DFT results

TaWGe in P3m1, #156 by PET-MAD-S 1.6 (machine-learned potential) => elastic stiffness constant C44 88.45 GPa, Poisson's ratio (Hill) 0.323, polycrystalline longitudinal sound velocity 4.384 km/s, transverse elastic wave velocity in the polycrystal 2.243 km/s, θD from elastic constants 291.1 K
CaZn2O3 in I4/mmm, #139 by rigid-ion Morse (force field) => elastic stiffness constant C44 20.28 GPa, Poisson's ratio (Hill) 0.344, polycrystalline longitudinal sound velocity 6.090 km/s, transverse elastic wave velocity in the polycrystal 2.970 km/s, θD from elastic constants 447.1 K